Crystal & System & Functional & Remark & Result \\
\hline
a shorted capacitor of polar (Pca21) Hf0.5Zr0.5O2 (001) between Ti-ended TiN(111) electrodes & 8 cation planes thick, ordered alloy, rock-salt TiN strained to fit the film, single domain, polarization counted from cubic fluorite, with Sn in place of all the outermost cations at its top interface, polarized toward the top interface & LDA on r²SCAN+rVV10 geometries & the same calculation in HSE06 missed its lab check; an interface reacted & electron barrier height for polarization directed away from the interface 0.81 eV; n-type Schottky barrier with polarisation pointing towards the interface 1.58 eV; Schottky barrier for holes ΦBp (P away from the contact) 3.22 eV; p-type Schottky barrier with polarisation pointing towards the interface 2.45 eV \\
a shorted capacitor of polar (Pca21) Hf0.5Zr0.5O2 (001) between Si-ended CoSi2(001) electrodes & 8 cation planes thick, ordered alloy, fluorite-type CoSi2 strained to fit the film, abrupt single-domain model, polarization counted from cubic fluorite, with 1/2 F added for each outermost cation at its top interface, polarized toward the top interface & LDA on r²SCAN+rVV10 geometries & the same calculation in HSE06 missed its lab check; the electrode is strained by up to 5.1% & electron barrier height for polarization directed away from the interface 1.20 eV; n-type Schottky barrier with polarisation pointing towards the interface 1.23 eV; Schottky barrier for holes ΦBp (P away from the contact) 2.77 eV; p-type Schottky barrier with polarisation pointing towards the interface 2.73 eV \\
short-circuited Ru(0001)/Hf0.5Zr0.5O2(111)/Ru(0001) capacitor with a polar Pca2_1 film & 6 cation planes thick, ordered alloy, hcp Ru strained to fit the film, abrupt single-domain model, polarization counted from cubic fluorite, with Mg in place of all the outermost cations and 1 O removed for each outermost cation at its top interface, polarized toward the top interface & HSE06 band edges on the r²SCAN+rVV10 line-up & this method missed its lab check & electron barrier height for polarization directed away from the interface 2.13 eV; n-type Schottky barrier with polarisation pointing towards the interface 2.67 eV; Schottky barrier for holes ΦBp (P away from the contact) 3.53 eV; p-type Schottky barrier with polarisation pointing towards the interface 2.99 eV \\
wurtzite Al0.67Sc0.33N(0001) film sandwiched between two Mo(110) electrodes under short-circuit boundary conditions & 8 cation planes thick, ordered alloy with zigzag chains of the rarer cation, at +2% biaxial strain, bcc Mo strained to fit the film, abrupt single-domain model & PBEsol on r²SCAN+rVV10 geometries & the same calculation in HSE06 missed its lab check; the electrode is strained by up to 5.7% & electron barrier height for polarization directed away from the interface 0.56 eV; n-type Schottky barrier with polarisation pointing towards the interface 0.78 eV; Schottky barrier for holes ΦBp (P away from the contact) 1.81 eV; p-type Schottky barrier with polarisation pointing towards the interface 1.58 eV \\
capacitor at V = 0 (film: wurtzite Al0.67Sc0.33N (0001), both electrodes: TiN (111) with Ti termination) & 8 cation planes thick, ordered alloy with zigzag chains of the rarer cation, rock-salt TiN strained to fit the film, single domain, with Y in place of all the outermost cations at its top interface, polarized toward the top interface & HSE06 band edges on the r²SCAN+rVV10 line-up & this method missed its lab check; the electrode is strained by up to 5.6%; an interface reacted & electron barrier height for polarization directed away from the interface 1.09 eV; n-type Schottky barrier with polarisation pointing towards the interface 1.39 eV; Schottky barrier for holes ΦBp (P away from the contact) 3.19 eV; p-type Schottky barrier with polarisation pointing towards the interface 2.89 eV \\
wurtzite ZnO(0001) film sandwiched between two Ag(111) electrodes under short-circuit boundary conditions & 8-cation-plane slab, fcc Ag epitaxially strained to the slab, atomically abrupt contacts, no domain walls & PBEsol with a finer k-mesh on r²SCAN+rVV10 geometries & the same calculation in HSE06 missed its lab check; sensitive to the k-mesh; a band edge is near the Fermi level in r2SCAN+rVV10, so carriers may spill into the film & electron barrier height for polarization directed away from the interface -0.13 eV; n-type Schottky barrier with polarisation pointing towards the interface -0.39 eV; Schottky barrier for holes ΦBp (P away from the contact) 0.84 eV; p-type Schottky barrier with polarisation pointing towards the interface 1.10 eV \\
a shorted capacitor of tetragonal (P4mm) KNbO3 (001) between Ir-ended IrAl(001) electrodes & 16 cation planes thick, ending in NbO2 below and KO above, CsCl-type IrAl strained to fit the film, abrupt single-domain model, polarized toward the top interface & spin-polarized r²SCAN+rVV10 on geometries relaxed without spin & the same calculation in HSE06 missed its lab check; the electrode is strained by up to 6.1%; sensitive to the k-mesh; carriers spilled into the film in r2SCAN+rVV10, so barriers and fields reflect a pinned band edge, not the interface & electron barrier height for polarization directed away from the interface 0.14 eV; n-type Schottky barrier with polarisation pointing towards the interface -0.33 eV; Schottky barrier for holes ΦBp (P away from the contact) 1.83 eV; p-type Schottky barrier with polarisation pointing towards the interface 2.31 eV \\
short-circuited Ru(0001)/HfO2(111)/Ru(0001) capacitor with a polar Pca2_1 film & 6 cation planes thick, hcp Ru strained to fit the film, abrupt single-domain model, polarization counted from cubic fluorite, with 1 O removed for each outermost cation at its top interface, polarized away from the top interface & HSE06 band edges on the r²SCAN+rVV10 line-up & this method missed its lab check & electron barrier height for polarization directed away from the interface 2.29 eV; n-type Schottky barrier with polarisation pointing towards the interface 2.73 eV; Schottky barrier for holes ΦBp (P away from the contact) 3.84 eV; p-type Schottky barrier with polarisation pointing towards the interface 3.40 eV \\
TaC(110)/FE-Hf0.5Zr0.5O2(001) (Pca2_1)/TaC(110) junction at zero bias (short circuit) & ordered alloy, 8 cation layers thick, TaC (NaCl structure) strained to the film's in-plane lattice, single-domain state, abrupt interfaces, polarization zero at cubic fluorite & r²SCAN+rVV10 & the same calculation in HSE06 missed its lab check & electron barrier height for polarization directed away from the interface 1.99 eV; n-type Schottky barrier with polarisation pointing towards the interface 0.78 eV; Schottky barrier for holes ΦBp (P away from the contact) 2.58 eV; p-type Schottky barrier with polarisation pointing towards the interface 3.79 eV \\
short-circuited bottom SrRuO3(001) (SrO-terminated) / tetragonal P4mm BaTiO3(001) / top Pd(001) capacitor & 17 cation layers ending in TiO2, cubic perovskite SrRuO3 and fcc Pd coherently strained to the film, ideal abrupt interfaces, single-domain, P ↓ spontaneously reversed from P ↑ & HSE06 band edges on the r²SCAN+rVV10 line-up & this method missed its lab check; sensitive to spin; a band edge is near the Fermi level in r2SCAN+rVV10, so carriers may spill into the film & electron barrier height for polarization directed away from the interface 0.89 eV; n-type Schottky barrier with polarisation pointing towards the interface 0.60 eV; Schottky barrier for holes ΦBp (P away from the contact) 2.44 eV; p-type Schottky barrier with polarisation pointing towards the interface 2.73 eV \\
shorted capacitor of monoclinic (P21/c) HfO2 (001) between O-ended IrO2(100) electrodes & 8 cation planes thick, clamped to the polar phase's lattice, twofold axis a along the polar phase's long axis, rutile IrO2 strained to fit the film, abrupt single-domain model & TASK on r²SCAN+rVV10 geometries & the same calculation in HSE06 missed its lab check; the electrode is strained by up to 5.1%; an electrode reconstructed & electron barrier height averaged over both interfaces 3.37 eV; hole injection barrier averaged over the top and bottom electrodes 2.11 eV \\
a shorted capacitor of polar (Pca21) HfO2 (001) between Mo(110) electrodes & 8 cation planes thick, bcc Mo strained to fit the film, abrupt single-domain model, polarization counted from cubic fluorite, with 1 O removed for each outermost cation at its top interface, polarized toward the top interface & PBEsol with a finer k-mesh on r²SCAN+rVV10 geometries & the same calculation in HSE06 missed its lab check & electron barrier height for polarization directed away from the interface 1.48 eV; n-type Schottky barrier with polarisation pointing towards the interface 0.51 eV; Schottky barrier for holes ΦBp (P away from the contact) 2.85 eV; p-type Schottky barrier with polarisation pointing towards the interface 3.82 eV \\